Calculated properties

At the r2SCAN+rVV10 level, a surface W atom (bonded to 10 W, and to N of the adsorbate; 0.1 Å above the adsorbate-free surface's top heavy atom; one of 4 alike) beside the adsorbed product of the step Ti(NMe2)4 → Ti(NMe2)3* + NMe2* on bare W(110) (coverage 0.88 per nm²) (remark: the product may have lower forms) shows a shortest W–W bond length of 2.72 Å, a longest W–W bond of 3.17 Å and a tungsten–nitrogen bond distance to the adsorbate of 2.22 Å.